[LAK on r²SCAN geometries] amorphous oxide of In and Zn in the atomic ratio 1:5, Zn atom (bonded to 4 O; 2.71 Å from the defect) at interstitial H (charge -1; as a hydroxyl; nearest metals Zn at 2.5 Å, Zn at 2.6 Å, Zn at 2.6 Å, Zn at 2.7 Å and In at 2.7 Å) (remark: such values missed their lab check; a learned potential made the glass; it may ionize in a larger cell; metals trap two of the electrons, and in HSE06 such forms are almost never as stable as charge +1; includes a lasting rearrangement of the glass): ⁶⁷Zn quadrupolar coupling constant C_Q = 14.0 MHz
[DFT (r2SCAN)] amorphous 1:3:6 indium-gallium-zinc oxide, Zn atom (bonded to 3 O; to 5 O without the defect; 2.56 Å from the defect) at an O vacancy (charge +2; the missing O was bonded to 1 Ga and 3 Zn; nearest metals Zn at 2.2 Å, Ga at 2.3 Å, Zn at 2.5 Å, Zn at 2.6 Å and Ga at 3.1 Å) (remark: such values missed their lab check; a learned potential made the glass; includes a lasting rearrangement of the glass): ⁶⁷Zn quadrupolar coupling constant C_Q = 39.6 MHz, ηQ = 0.36
[DFT (r2SCAN)] amorphous oxide of Ga and Zn in the atomic ratio 1:5, Zn atom (bonded to 4 O; 3.78 Å from the defect) at an O vacancy (charge +2; the missing O was bonded to 1 Ga and 2 Zn; nearest metals Ga at 2.4 Å, Zn at 2.7 Å, Zn at 2.7 Å, Zn at 2.7 Å and Zn at 2.8 Å) (remark: such values missed their lab check; a learned potential made the glass): ⁶⁷Zn quadrupolar coupling constant C_Q = 28.9 MHz, ηQ = 0.28
[HSE06 on r²SCAN geometries] amorphous oxide of In and Zn in the atomic ratio 1:3, Zn atom (neighbours O at 1.98, 2.00 and 2.03 Å; H at 1.59 Å; nearest metal Zn at 2.92 Å; 1.59 Å from the defect) at an O vacancy holding one H (charge -1; as H on metal; the missing O was bonded to 1 In and 3 Zn; nearest metals In at 1.7 Å, Zn at 1.9 Å, Zn at 2.0 Å, Zn at 2.2 Å and Zn at 3.1 Å) (remark: such values missed their lab check; a learned potential made the glass; it may ionize in a larger cell; metals trap two of the electrons, and in HSE06 such forms are almost never as stable as charge +1; the sign means little, as η is near 1): ⁶⁷Zn quadrupolar coupling constant C_Q = 16.8 MHz, ηQ = 0.97
[DFT (r2SCAN)] amorphous 2:1:3 indium-gallium-zinc oxide, Zn atom (bonded to 4 O at 1.88 to 2.03 Å), defect-free, quenched sample 4 (remark: such values missed their lab check; a learned potential made the glass): ⁶⁷Zn quadrupolar coupling constant C_Q = -23.2 MHz, ηQ = 0.12
[HSE06 on r²SCAN geometries] amorphous oxide of Ga and Zn in the atomic ratio 1:1, Zn atom (bonded to 4 O at 1.96 to 2.12 Å), defect-free, quenched sample 8 (remark: such values missed their lab check; a learned potential made the glass): ⁶⁷Zn quadrupolar coupling constant C_Q = -18.5 MHz
[DFT (r2SCAN)] amorphous oxide of In and Zn in the atomic ratio 2:1, Zn atom (bonded to 4 O; 3.89 Å from the defect) at an O vacancy with one H 3.3 Å away (charge -1; as H on metal; the missing O was bonded to 3 In and 1 Zn; the metals nearest to the vacant site are In at 1.8 Å, In at 1.9 Å, In at 2.0 Å, In at 3.4 Å and In at 3.5 Å) (remark: such values missed their lab check; a learned potential made the glass; metals trap two of the electrons, and in HSE06 such forms are almost never as stable as charge +1): ⁶⁷Zn quadrupolar coupling constant C_Q = -20.9 MHz, ηQ = 0.46
[HSE06 on r²SCAN geometries] amorphous oxide of In and Zn in the atomic ratio 5:1, Zn atom (bonded to 4 O at 1.92 to 2.08 Å), defect-free, quenched sample 7 (remark: such values missed their lab check; a learned potential made the glass; the sign means little, as η is near 1): ⁶⁷Zn quadrupolar coupling constant C_Q = -29.0 MHz
[HSE06 on r²SCAN geometries] amorphous oxide of In and Zn in the atomic ratio 1:2, Zn atom (bonded to 4 O; 3.15 Å from the defect) at an O vacancy with one H 2.5 Å away (charge -1; as H on metal; the missing O was bonded to 1 In and 3 Zn; the metals nearest to the vacant site are In at 1.6 Å, Zn at 1.8 Å, Zn at 1.8 Å, Zn at 2.1 Å and In at 3.4 Å) (remark: such values missed their lab check; a learned potential made the glass; it may ionize in a larger cell; metals trap two of the electrons, and in HSE06 such forms are almost never as stable as charge +1): ⁶⁷Zn quadrupolar coupling constant C_Q = 16.3 MHz
[DFT (r2SCAN)] amorphous oxide of Ga and Zn in the atomic ratio 1:2, Zn atom (bonded to 4 O at 1.91 to 2.01 Å), defect-free, quenched sample 3 (remark: such values missed their lab check; a learned potential made the glass): ⁶⁷Zn quadrupolar coupling constant C_Q = 12.9 MHz, ηQ = 0.40
[DFT (r2SCAN)] amorphous 2:1:2 indium-gallium-zinc oxide, Zn atom (bonded to 5 O; 3.06 Å from the defect) at interstitial H (charge -1; as H on metal; nearest metals Ga at 1.6 Å, Ga at 1.9 Å, Zn at 3.1 Å, In at 3.1 Å and Ga at 3.4 Å) (remark: such values missed their lab check; a learned potential made the glass; usually not the lowest form at this charge; includes a lasting rearrangement of the glass): ⁶⁷Zn quadrupolar coupling constant C_Q = -27.7 MHz, ηQ = 0.22
[DFT (r2SCAN)] amorphous 1:1:4 indium-gallium-zinc oxide, Zn atom (bonded to 4 O at 1.89 to 2.07 Å), defect-free, quenched sample 6 (remark: such values missed their lab check; a learned potential made the glass; the sign means little, as η is near 1): ⁶⁷Zn quadrupolar coupling constant C_Q = 22.4 MHz, ηQ = 0.99
[DFT (r2SCAN)] amorphous Ga-Zn oxide (Ga:Zn = 2:1), Zn atom (bonded to 4 O; to 6 O without the defect; 2.45 Å from the defect) at an O vacancy holding one H (charge +1; as H on metal; the missing O was bonded to 2 Ga and 2 Zn; nearest metals Ga at 1.7 Å, Ga at 2.2 Å, Zn at 2.5 Å, Zn at 2.5 Å and Zn at 2.9 Å) (remark: such values missed their lab check; a learned potential made the glass; the sign means little, as η is near 1): ⁶⁷Zn quadrupolar coupling constant C_Q = -27.0 MHz, ηQ = 0.97
[HSE06 on r²SCAN geometries] amorphous InGaZnO4 (cooled at 270 K/ps), Zn atom (bonded to 4 O; 3.36 Å from the defect) at an O vacancy with one H 4.0 Å away (charge -1; as H on metal; the missing O was bonded to 2 In and 1 Ga; the metals nearest to the vacant site are Zn at 1.7 Å, In at 2.0 Å, In at 2.5 Å, Zn at 3.0 Å and Ga at 3.5 Å) (remark: such values missed their lab check; a learned potential made the glass; it may ionize in a larger cell; metals trap two of the electrons, and in HSE06 such forms are almost never as stable as charge +1): ⁶⁷Zn quadrupolar coupling constant C_Q = 24.9 MHz
[LAK on r²SCAN geometries] amorphous 10:1:1 indium-gallium-zinc oxide, Zn atom (bonded to 4 O; 2.95 Å from the defect) at interstitial H (charge -1; as a hydroxyl; nearest metals In at 2.6 Å, In at 2.6 Å, In at 2.8 Å, In at 2.9 Å and Zn at 2.9 Å) (remark: such values missed their lab check; a learned potential made the glass; metals trap two of the electrons, and in HSE06 such forms are almost never as stable as charge +1; includes a lasting rearrangement of the glass): ⁶⁷Zn quadrupolar coupling constant C_Q = 29.6 MHz
[HSE06 on r²SCAN geometries] amorphous 1:4:1 indium-gallium-zinc oxide, Zn atom (bonded to 4 O at 1.89 to 2.22 Å), defect-free, quenched sample 5 (remark: such values missed their lab check; a learned potential made the glass): ⁶⁷Zn quadrupolar coupling constant C_Q = 42.4 MHz
[HSE06 on r²SCAN geometries] amorphous 3:1:1 indium-gallium-zinc oxide, Zn atom (bonded to 4 O; 2.84 Å from the defect) at an O vacancy with one H 2.9 Å away (charge -1; as H on metal; the missing O was bonded to 2 In, 1 Ga and 1 Zn; the metals nearest to the vacant site are In at 1.4 Å, Ga at 1.7 Å, In at 2.5 Å, Zn at 2.5 Å and In at 3.6 Å) (remark: such values missed their lab check; a learned potential made the glass; metals trap two of the electrons, and in HSE06 such forms are almost never as stable as charge +1): ⁶⁷Zn quadrupolar coupling constant C_Q = -26.7 MHz
[DFT (r2SCAN)] amorphous 4:1:1 indium-gallium-zinc oxide, Zn atom (bonded to 4 O; 2.54 Å from the defect) at an O vacancy with one H 3.6 Å away (charge -1; as H on metal; the missing O was bonded to 2 In, 1 Ga and 1 Zn; the metals nearest to the vacant site are Zn at 1.8 Å, In at 1.8 Å, Zn at 2.5 Å, In at 2.7 Å and In at 3.5 Å) (remark: such values missed their lab check; a learned potential made the glass; it may ionize in a larger cell; metals trap two of the electrons, and in HSE06 such forms are almost never as stable as charge +1): ⁶⁷Zn quadrupolar coupling constant C_Q = 43.8 MHz, ηQ = 0.68